According to DFT (r2SCAN), the (11-20) surface plane of Pd4Al3Si (R3, rhombohedral) has a surface energy σ of 1.60 J m-2.
At the the study of a defect (r2SCAN, against HSE06's band edges) level, Cu on the Hg site in AgHgPO4 (Fdd2, orthorhombic) shows an energy of formation of the defect with the Fermi energy at the gap centre, in the growth limit that favours it of 0.50 eV.
According to hybrid DFT (HSE06), ordered Mg0.4Hg0.6Se (I-4m2, tetragonal) has a calculated minimum vertical gap between the valence and conduction bands of 1.09 eV and a calculated fundamental gap including spin–orbit effects of 0.98 eV.
At the DFT (r2SCAN) level, the (100) surface plane of aluminium oxyfluoride (Pnma, orthorhombic) shows a surface energy σ of 0.47 J m-2.
According to the study of adsorption in HSE06+D4 (starting from r2SCAN's structures), the (0001) surface plane of Sr5Ta4O15 (P-3m1, trigonal) has an E_ads of OH (HSE06+D4) of 2.07 eV.
At the DFT (r2SCAN) level, SmCuSn (P6_3mc, hexagonal) shows an average volume per atom of 22.4 Å³/atom.
At the an optimally tuned hybrid level, K4Be3O5 (C2/c, monoclinic) shows a calculated electronic band gap of 6.66 eV.
According to DFT (r2SCAN), ordered CuGaTe1.5Se0.5 (C2, monoclinic) has a shear elastic modulus of 29 GPa and a Young's modulus (Y) of 75 GPa.
At the r2SCAN+rVV10 level, LiPmSb2 (P4/nmm, tetragonal) shows a particle elongation (Gibbs–Wulff construction) of 1, a particle flatness (Wulff model) of 1.01, a dominant facet family's share of the equilibrium crystal shape (ECS) area of 30 %, a ⟨γ⟩_Wulff of 0.92 J m-2, a formation energy of a 5 nm nanoparticle of -0.820 eV atom⁻¹ and a Wulff crystal sphericity of 0.96.
At the r2SCAN+rVV10 level, LiCaN (Pnma, orthorhombic) shows a crystallographic density D_x of 2.41 g/cm3, an energy above the lowest-energy combination of other phases of -41 meV per atom and a cohesive energy per atom of 3.69 eV atom⁻¹.
At the DFT (r2SCAN) level, Cd8Zn3OsTe12 (P1, triclinic) shows an incompressibility of 44 GPa.
According to DFT (r2SCAN), YScMn3FeGe4 (Pmm2) has an average volume per atom of 17.1 Å³/atom.
According to r2SCAN+rVV10, ordered MgTe0.25Se0.75 (R-3m, rhombohedral) (elements: metals) (remark: another defect is cheaper) has a lowest formation energy of an A_B + B_A antisite defect pair of 7.27 eV.
According to DFT (r2SCAN), the (111) surface of TiIrBe4 (F-43m) has an E_ad of H using r²SCAN of -1.20 eV, an E_ad of N using r²SCAN of -2.18 eV and an E_ads(H) − E_ads(N) (r2SCAN) of 0.978 eV.
At the the study of doping limits (r2SCAN, against HSE06's band edges) level, NaNdTi2O6 (Pmc2_1, orthorhombic) shows an n-type dopability limit below the conduction-band minimum (CBM) of -0.30 eV and a p-type dopability limit above the valence band edge of 2.00 eV.
According to DFT (r2SCAN), the (10-14) surface plane of SrCu2Ga (R-3m, rhombohedral) has a workfunction of 3.17 eV.